Simulation summary

When naphthalene (C10H8) is calculated with r2SCAN+rVV10, the density-of-states mass of the electrons is 6.40 mₑ, the electron mass in the lightest direction is 2.22 mₑ, the electron mass in the heaviest direction is 26.69 mₑ, the electrons' distance to the next band at their edge is 0.44 eV, the density-of-states mass of the holes is 6.01 mₑ and the hole mass in the lightest direction is 2.32 mₑ.

We ran r2SCAN meta-GGA on CrTlGeS4 in P2/m and found that its density-of-states mass of the electrons is 0.51 mₑ, its electron mass in the lightest direction is 0.32 mₑ, its electron mass in the heaviest direction is 0.77 mₑ, its electrons' distance to the next band at their edge is 1.07 eV, its density-of-states mass of the holes is 1.15 mₑ and its hole mass in the lightest direction is 0.41 mₑ.